Simulation summary

Calculations on a sheet of InGa5TeSe5 with GGA-PBEsol (remark: doubtful) yield an IP of 5.56 eV.
Calculations on the (110) facet of monoclinic Bi2Si2O7 in No. 12 (t_film = 11.1 Å) with r²SCAN yield an IP of 6.46 eV.
Calculations on the (11-20) facet of rhombohedral CaSrNF in No. 160 (t_film = 10.8 Å) with HSE yield an IP of 3.01 eV.
With HISS, we obtain for the (001) facet of monoclinic germanium oxide in No. 12 (t_film = 19.6 Å) an IP of 10.44 eV.
Calculations on the (11-20) facet of rhombohedral Sc2CSe in No. 160 (t_film = 5.6 Å) with TPSS yield an IP of 3.60 eV.
With DFT-LDA, we obtain for the (001) facet of orthorhombic Cu2LiKCl4 in No. 23 (t_film = 12.0 Å) an IP of 5.46 eV.
With r²SCAN, we obtain for a thin (100)-oriented layer of NbRb2O3F (ca. 10 Å thick, outermost rubidium exchanged for potassium) an IP of 4.13 eV.
With GGA-PBEsol, we obtain for the (010) facet of monoclinic InZnCsP2 in No. 12 (t_film = 6.2 Å) an IP of 3.74 eV.